Calculated properties

When the titanium platinum phosphide TiPt5P (P4/mmm) is calculated with GGA-PBEsol, the ΔHf is -0.7 eV atom⁻¹.
When NbSiSe (P4/nmm) is calculated with PBEsol+DMFT, the largest paramagnetic-state d-shell local moment at long times is 0.094 μ_B, the instantaneous d-shell moment (maximum over sites) is 1.704 μ_B and the mass enhancement factor is 1.093.